Simulation summary

* CuAu6Zn2 (C2/m): r²SCAN avg. Im ε_inter for λ from 800 to 2500 nm 34
* Mn3Ge (Pmmn): r²SCAN avg. Im ε_inter for λ from 800 to 2500 nm 28
* RhSe2 (Pnnm): r²SCAN avg. Im ε_inter for λ from 800 to 2500 nm 17
* BaAlSi (Pnma): r²SCAN avg. Im ε_inter for λ from 800 to 2500 nm 20
* Y4MgAgAl2 (R-3m): r²SCAN avg. Im ε_inter for λ from 800 to 2500 nm 27
* Ba3PtAu2 (Cmmm): r²SCAN avg. Im ε_inter for λ from 800 to 2500 nm 4.4
* Hf2ZrP (Cmcm): r²SCAN avg. Im ε_inter for λ from 800 to 2500 nm 27
* Ba2Pd6InSn (C2/m): r²SCAN avg. Im ε_inter for λ from 800 to 2500 nm 25
* Hf6In5Sb (Cmmm): r²SCAN avg. Im ε_inter for λ from 800 to 2500 nm 27
* Yb7Co4InGe12 (P4/m): r²SCAN avg. Im ε_inter for λ from 800 to 2500 nm 30
* Ta5NbPt2 (P-4m2): r²SCAN avg. Im ε_inter for λ from 800 to 2500 nm 54
* HoRuB4 (Pbam): r²SCAN avg. Im ε_inter for λ from 800 to 2500 nm 20
* Ti3Zn2Al4 (C2/m): r²SCAN avg. Im ε_inter for λ from 800 to 2500 nm 28
* LiIrSb (P4/nmm): r²SCAN avg. Im ε_inter for λ from 800 to 2500 nm 7.2
* Sb3As2 (R-3m): r2SCAN+rVV10 avg. Im ε_inter for λ from 800 to 2500 nm 60
* V12WSi3 (Pmmm): r²SCAN avg. Im ε_inter for λ from 800 to 2500 nm 69
* Y2Ni2Si2C (C2/m): r²SCAN avg. Im ε_inter for λ from 800 to 2500 nm 26
* Ti2V3B6 (Cmmm): r²SCAN avg. Im ε_inter for λ from 800 to 2500 nm 39
* CuZn5 (P-62m): r²SCAN avg. Im ε_inter for λ from 800 to 2500 nm 15
* SrIr2GaSi (P4/nmm): r²SCAN avg. Im ε_inter for λ from 800 to 2500 nm 33
* Sr2La4Bi3O2 (I4/mmm): r2SCAN+rVV10 avg. Im ε_inter for λ from 800 to 2500 nm 11
* LaIrPtGa2 (P4/nmm): r²SCAN avg. Im ε_inter for λ from 800 to 2500 nm 34
* Ta3PtN (P21/m): r²SCAN avg. Im ε_inter for λ from 800 to 2500 nm 37
* La4RhTe2Se (P2/m): r2SCAN+rVV10 avg. Im ε_inter for λ from 800 to 2500 nm 12
* Pd8B2As (C2/m): r²SCAN avg. Im ε_inter for λ from 800 to 2500 nm 34
* CrMn2Co (P4/mmm): r²SCAN avg. Im ε_inter for λ from 800 to 2500 nm 31
* Pd5BiTe (P4/mmm): r²SCAN avg. Im ε_inter for λ from 800 to 2500 nm 27
* Ta5P4 (I4/m): r²SCAN avg. Im ε_inter for λ from 800 to 2500 nm 36
* TmV6Sn6 (P6/mmm): r²SCAN avg. Im ε_inter for λ from 800 to 2500 nm 38
* MnCo (Imma): r²SCAN avg. Im ε_inter for λ from 800 to 2500 nm 24
* Hf3Ti4As4 (Immm): r²SCAN avg. Im ε_inter for λ from 800 to 2500 nm 31
* LaCoPN (P4/nmm): r²SCAN avg. Im ε_inter for λ from 800 to 2500 nm 5.1